First-principles data

crystal & case & method & remark & core-level O 1s binding-energy shift (relative to O bonded to H and S in gaseous MeSO3H) [eV] \\
\hline
Si(100)(2×1) with 0.5 ML OH and 0.5 ML H paired on each dimer, with OH confined to one side of the row & O atom (in CH4O2S, which has no bond to the surface; bonded to H and S; donating an H bond to O) of reacted MeSO3H (split into CH4O2S (with no bond to the surface) and O (on Si)), coverage = 0.85/nm2 & HSE06 ΔSCF on r²SCAN+rVV10 geometries & not checked against measurements; other products may be lower & -3.19 \\